First-principles data

According to r2SCAN, ZrAu2Hg (110) (space group Fm-3m) has a surface energy γ of 1.2 J m-2.

At the r2SCAN+rVV10 level, D022 tantalum trialuminide (110) (space group I4/mmm) shows a surface energy γ of 2.2 J m-2.

According to r2SCAN, Li2Pd (21-30) (space group P6/mmm) has a surface energy γ of 0.8 J m-2.

According to PBE, the (011) surface of B19 WIr (space group Pmma) has a surface energy γ of 2.9 J m-2.

At the r2SCAN+rVV10 level, CsIr2Sb2 (001) (space group I4/mmm) shows a surface energy γ of 0.4 J m-2.

At the PBE level, hcp scandium (10-11) (space group P6_3/mmc) shows a surface energy γ of 1.2 J m-2.

At the r2SCAN level, a (100) slab of Cs2SnO3 (cesium stannate) (space group Cmcm) shows a surface energy γ of 0.3 J m-2.

At the r2SCAN+rVV10 level, a (111) slab of ThO (thorium monoxide) (space group Fm-3m) shows a surface energy γ of 1.4 J m-2.